First-principles data

Q: What does DFT (PBE) give for rhombohedral V2O3 (FM spin arrangement)?
A: The ΔH_f is -2.3 eV atom⁻¹.
As measured, V2O3 (R-3c) has a formation enthalpy of -1219.4 kJ/mol (298 K).

Q: What does MACE-MPA-0 (machine-learned potential) give for tetragonal Cs2AuAlI6 in P4/mmm, no. 123?
A: The ΔH_f is -1.0 eV atom⁻¹.

Q: What does DFT (LDA) give for trigonal In4TeSe2S in P3m1, no. 156 (remark: doubtful: it includes the strain energy of another functional's geometry)?
A: The ΔH_f is -0.5 eV atom⁻¹.

Task: estimate the PET-OMAD-S (machine-learned potential) result for hexagonal Sc2ZrN2S2 in P-6m2, no. 187.
Answer: ΔH_f -1.5 eV atom⁻¹

Task: estimate the DFT (r2SCAN) result for cubic Ru3SnC in Pm-3m, no. 221.
Answer: ΔH_f 0.0 eV atom⁻¹

Q: What does MS2 give for cubic ordered LiMg0.5Hg0.5 in Fm-3m, no. 225?
A: The ΔH_f is -0.3 eV atom⁻¹.

Q: What does MACE-MPA-0 (machine-learned potential) give for Ti7IrSi8 in Pm?
A: The ΔH_f is -0.7 eV atom⁻¹.

Q: What does DFT (r2SCAN) give for YScGa2O6 in P-3m1?
A: The ΔH_f is -3.0 eV atom⁻¹.